Computed values

Q: What does PBE0-D3(BJ) on r²SCAN+rVV10 geometries give for the reaction Si-C + HF → Si-F + H-C of one molecule with one Si-C bond in CH2-bridged OSG (SiCOH) with CH2 at 25% of the bridging sites (modeled as Si32C16O48H32) (attack on Si bonded to 2 O and 2 C, cleaving one typical 1.86 Å bond to C that carries 2 H and 2 Si, at 107°, 110° and 115° to that bond) (remark: the same calculation in r2SCAN+rVV10 missed its lab check on reaction energies; the glass is a bond-switching model)?
A: The ΔE_rxn (vs. free molecule + empty glass, negative = favourable) is -0.39 eV.

Q: What does PBE0-D3(BJ) on r²SCAN+rVV10 geometries give for one NH3 molecule in Si32P4O74 supercell representing PSG with Si/P = 8 (most stable site in a single supercell, center 2.25 Å from the nearest unperturbed host atom, shortest guest–host distance d(N–Si) = 1.98 Å) (remark: not checked against measurements; the glass is a bond-switching model)?
A: The solution energy E_sol (gas-phase reference, negative = bound) is -0.92 eV.